First-principles data

NaZr2VF11 in C2/m, point defect Cl_F (site 4 of 5), 1 in 22; rMS-RPBEl; total magnetic moment per cell: 6 μB; largest single-site spin moment (m_max): 2.679 μB
Ga3AlP3Sb in Pmm2, neutral Ga-on-Sb antisite, 32-atom cell; DFT (r2SCAN) (remark: doubtful: the moment doesn't fit the electron count, so bands are partly filled on this k-mesh); total magnetic moment per cell: 0.667 μB; largest single-site spin moment (m_max): 0.081 μB